Calculations on a sheet of Mo4S6TeSe (+1.5% biaxial strain in its plane) with GFN1-xTB (tight binding) yield an energy relative to the unstrained cell of 4.132 meV/atom and a mean in-plane stress, positive in tension of 1.372 N/m.
With LDA, we obtain for rhombohedral HgZnSSe (R3m) ((0001) plane strained biaxially by +3%) an energy relative to the unstrained cell of 12.48 meV/atom and a mean in-plane stress, positive in tension of 2.823 GPa.
With PET-OMAD-S (machine-learned potential), we obtain for monoclinic BST50 (BaSrTi2O6) (Pm) ((100) plane strained biaxially by +0.8%) an energy relative to the unstrained cell of 0.823 meV/atom and a mean in-plane stress, positive in tension of 1.326 GPa.
With GFN1-xTB (tight binding), we obtain for orthorhombic GeSi2N4 (Imma) (+1.12% shear, axes [010] and [001]) an energy relative to the unstrained cell of 0.646 meV/atom and a shear stress of 1.960 GPa.
With SevenNet-l3i5 (machine-learned potential), we obtain for trigonal Cu2AlGaO4 (P-3m1) ((10-10) in-plane biaxial strain of -2.4%, no out-of-plane cell relaxation) an energy relative to the unstrained cell of 20.00 meV/atom and a mean in-plane stress, positive in tension of -13.16 GPa.
Calculations on monoclinic ZrPtSe4 (P2/m) (uniaxial [100] strain of +3%, laterally clamped) with LDA yield an energy relative to the unstrained cell of 2.459 meV/atom and a uniaxial stress, positive in tension of 1.111 GPa.
With GGA-PBE, we obtain for orthorhombic perovskite lanthanum indate ((001) plane strained biaxially by +2%) an energy relative to the unstrained cell of 6.758 meV/atom and a mean in-plane stress, positive in tension of 3.841 GPa.
Calculations on trigonal magnesium germanium nitride (MgGeN2) (P3m1) ((0001) plane strained biaxially by +0.5%) with PET-MAD-S 1.6 (machine-learned potential) yield an energy relative to the unstrained cell of 0.614 meV/atom and a mean in-plane stress, positive in tension of 1.629 GPa.
Calculations on hexagonal boron nitride (BN) (P-6m2) ((0001) plane strained biaxially by +1%) with GFN1-xTB (tight binding) yield an energy relative to the unstrained cell of 6.030 meV/atom and a mean in-plane stress, positive in tension of 10.21 GPa.
With MACE-MPA-0 (machine-learned potential), we obtain for tetragonal ordered Sc0.5Al0.5N (P4/mmm) ((110) in-plane biaxial strain of +1.6%, no out-of-plane cell relaxation) an energy relative to the unstrained cell of 8.136 meV/atom and a mean in-plane stress, positive in tension of 7.640 GPa.
With PBE+D3(BJ), we obtain for berndtite (tin disulfide) (P-3m1) ((0001) plane strained biaxially by -3.6%) an energy relative to the unstrained cell of 29.86 meV/atom and a mean in-plane stress, positive in tension of -6.196 GPa.
Calculations on hexagonal titanium nitride (TiN) (P6_3/mmc) ([11-20] axis strained uniaxially by +2%) with CHGNet 0.3.0 (machine-learned potential) yield an energy relative to the unstrained cell of 2.421 meV/atom and a uniaxial stress, positive in tension of 4.088 GPa.
Calculations on rhombohedral Mg2InAl3O8 (R-3m) ((10-10) plane strained biaxially by -4.5%) with GGA-PBEsol yield an energy relative to the unstrained cell of 48.13 meV/atom and a mean in-plane stress, positive in tension of -16.78 GPa.
With PET-OMat-S (machine-learned potential), we obtain for Ga3AlP4 (Pmm2) (-3% uniaxial strain along [001], other dimensions held) an energy relative to the unstrained cell of 7.306 meV/atom and a uniaxial stress, positive in tension of -3.751 GPa.
With r²SCAN+rVV10, we obtain for CdI2-type hafnium diselenide ((0001) plane strained biaxially by -2%) an energy relative to the unstrained cell of 10.10 meV/atom and a mean in-plane stress, positive in tension of -3.236 GPa.
With MACE-MPA-0 (machine-learned potential), we obtain for olivine-type Mg2SnS4 ([010] axis strained uniaxially by +1.2%) an energy relative to the unstrained cell of 0.638 meV/atom and a uniaxial stress, positive in tension of 0.764 GPa.
With SevenNet-0+D3(BJ) (machine-learned potential), we obtain for Ba2ZrTiO6 (P4/mmm) (-1.5% biaxial strain in the (110) plane) an energy relative to the unstrained cell of 6.837 meV/atom and a mean in-plane stress, positive in tension of -5.354 GPa.
With MACE-MPA-0 (machine-learned potential), we obtain for Cu3Sn (Pmmn) (+1.6% biaxial strain in the (001) plane, other dimensions held) an energy relative to the unstrained cell of 5.245 meV/atom and a mean in-plane stress, positive in tension of 3.468 GPa.
With PET-MAD-S 1.6 (machine-learned potential), we obtain for RuPtNi2Si4 (Pm) (+3% uniaxial strain along [100]) an energy relative to the unstrained cell of 2.738 meV/atom and a uniaxial stress, positive in tension of 2.197 GPa.
Calculations on CuAu-ordered GaAs0.5Sb0.5 (P-4m2) ([001] axis strained uniaxially by +1%) with GGA-PBE yield an energy relative to the unstrained cell of 0.522 meV/atom and a uniaxial stress, positive in tension of 0.639 GPa.
Calculations on chalcopyrite CdSiAs2 (I-42d) (+4.5% biaxial strain in the (001) plane, other dimensions held) with WC yield an energy relative to the unstrained cell of 40.55 meV/atom and a mean in-plane stress, positive in tension of 5.478 GPa.
With GGA-PBEsol, we obtain for trigonal barium antimonate (BaSb2O6) (P-31m) ((0001) plane strained biaxially by -0.8%) an energy relative to the unstrained cell of 1.649 meV/atom and a mean in-plane stress, positive in tension of -2.016 GPa.
With r²SCAN, we obtain for monoclinic ordered Si1.5Ge0.5C (Cm) ((001) in-plane biaxial strain of +1.5%, no out-of-plane cell relaxation) (remark: doubtful) an energy relative to the unstrained cell of 5.463 meV/atom.
With PET-OMat-S (machine-learned potential), we obtain for Ta5VC6 (P-3m1) (+1.5% uniaxial strain along [11-20]) an energy relative to the unstrained cell of 3.138 meV/atom and a uniaxial stress, positive in tension of 6.090 GPa.
With LDA, we obtain for a two-dimensional crystal of ScTeCl (uniaxial strain of +3.6% in the sheet plane, transverse to the shortest primitive vector) an energy relative to the unstrained cell of 0.851 meV/atom and a uniaxial stress, positive in tension of 0.197 N/m.
With Tersoff (force field), we obtain for CSi7 (R3) (+1.6% biaxial strain in the (0001) plane) an energy relative to the unstrained cell of 4.695 meV/atom and a mean in-plane stress, positive in tension of 2.994 GPa.
With PBE+D3, we obtain for trigonal ordered Cd0.5Hg0.5Se (P3m1) ((11-20) plane strained biaxially by -4.5%) an energy relative to the unstrained cell of 15.69 meV/atom and a mean in-plane stress, positive in tension of -1.585 GPa.
With PET-OMat-S (machine-learned potential), we obtain for rammelsbergite (nickel diarsenide) (Pnnm) (uniaxial [010] strain of +3.6%, laterally clamped) an energy relative to the unstrained cell of 15.58 meV/atom and a uniaxial stress, positive in tension of 7.953 GPa.
Calculations on BiCuSeO (P4/nmm) (-2% biaxial strain in the (110) plane) with GGA-PBEsol yield an energy relative to the unstrained cell of 6.518 meV/atom and a mean in-plane stress, positive in tension of -3.034 GPa.
With GGA-PBEsol, we obtain for orthorhombic CuZn3Sn2 (Pmm2) ((100) plane strained biaxially by +0.5%) (remark: doubtful) an energy relative to the unstrained cell of 0.199 meV/atom.
Calculations on trigonal Ir2TlPb2 (P-3m1) ([0001] axis strained uniaxially by -1.2%) with r²SCAN (remark: doubtful: it includes the strain energy of another functional's geometry) yield an energy relative to the unstrained cell of 0.445 meV/atom.
Calculations on trigonal Pb2SnI6 (P-3m1) ((0001) in-plane biaxial strain of +3%, no out-of-plane cell relaxation) with rVV10 yield an energy relative to the unstrained cell of 8.972 meV/atom and a mean in-plane stress, positive in tension of 1.051 GPa.